According to r2SCAN+SOC, Heusler YAu2In [Fm-3m] has a formation energy of -0.79 eV/atom.
According to r²SCAN, the InGa2Al3P6 (100) surface [C2] (5.9 Å thick) has a γ_surf of 1.00 J/m^2.